crystal; space group; case; method; perpendicular strain ε⊥ along the (11-20) normal [%]
Al3As2Sb; P3m1, #156; -1.5% equibiaxial strain in (11-20); DFT (PBE); 0.938
GaCuSSe; P3m1, #156; +1% equibiaxial strain in (11-20); DFT (PBE); -1.028
magnesium cadmium zinc oxide Mg2CdZnO4; P3m1, #156; +3.6% equibiaxial strain in (11-20); DFT (PBE); -3.245
hexagonal TiB2; -; -3% equibiaxial strain in (11-20); DFT (PBEsol); 0.846
CoCuSbP; P3m1; +2% biaxial strain in the (11-20) plane; DFT (PBE); -2.083
magnesium sulfide MgS; P63mc, #186; -2.25% equibiaxial strain in (11-20); DFT (PBEsol); 2.670
rhombohedral perovskite AlLaO3; -; +1% equibiaxial strain in (11-20); DFT (PBEsol); -0.775
LuNi5 intermetallic; P6/mmm, #191; +2.4% equibiaxial strain in (11-20); DFT (PBEsol); -1.831